According to DFT-PBEsol, PtBi2 (P31m) has an electronic density of states near the Fermi level (within about 0.4 eV) of 0.414 states/eV per atom.
According to revTPSS, TiTaNbC3 (I4mm) has an electronic density of states near the Fermi level (within about 0.4 eV) of 0.325 states/eV per atom.
According to DFT-PBE, Hf<sub>5</sub>Ga<sub>3</sub> (P6<sub>3</sub>/mcm, #193) has an electronic density of states near the Fermi level (within about 0.4 eV) of 0.716 states/eV per atom.
At the DFT-PBEsol level, B<sub>C</sub> in Hf<sub>2</sub>ZrCN<sub>2</sub> (P3m1, #156) (1/4 substitution) shows an electronic density of states near the Fermi level (within about 0.4 eV) of 0.266 states/eV per atom.